crystal, space group, system, theory, work function φ [eV]
L12 PdCu3(221) surface, No. 221, -, r²SCAN, 4.6
Ti5O2(22-1) surface, No. 15, -, r²SCAN, 3.9
ScRh4In3, I4/mmm, (100) surface, r²SCAN, 4.5
trinickel boride (Ni3B), No. 62, "(110) surface, ISPIN = 1", r²SCAN, 5.2
NiAs-type PtSn(20-21) surface, -, -, RPBE, 4.3
ThRhAl(10-10) surface, No. 189, -, r²SCAN, 2.8
Ca2Pd6Sb, Fm-3m, (211) surface, r²SCAN, 4.0
L21 Co2MnGe(210) surface, -, -, r²SCAN, 4.2
D022-TiGa3(101) surface, No. 139, -, r²SCAN, 4.5
NdGa3(10-10) surface, No. 194, -, r²SCAN, 3.1
Ho2Cu2Zn(301) surface, No. 127, -, r²SCAN, 3.4
LiMgPdSb(100) surface, No. 216, -, GGA-PBEsol, 3.9